DFT results

1. LaSnF7 (P21/c): DFT-r2SCAN computed least direct gap 6.45 eV, computed band gap with spin-orbit coupling 6.45 eV
2. Ca2AlNbO6 (calcium aluminum niobium oxide) (I4/m): r2SCAN with spin–orbit coupling valence spin splitting 0.00 meV, valence spin splitting coefficient α 0.00 eV Å, conduction spin splitting 0.00 meV, conduction spin splitting coefficient α 0.00 eV Å
3. ScV2O4 (scandium vanadium oxide) (I4_1/amd): r2SCAN+U states at the Fermi level 0.14 per eV per atom
4. Y-Ru-In compound Y6Ru2In (Immm): DFT-r2SCAN states at the Fermi level 0.86 per eV per atom